When Ir2B2O [No. 139] is calculated with PBE, the V/N is 14 Å^3/atom.
When MgTlCl3 [No. 148] is calculated with r2SCAN+rVV10, the V/N is 27 Å^3/atom.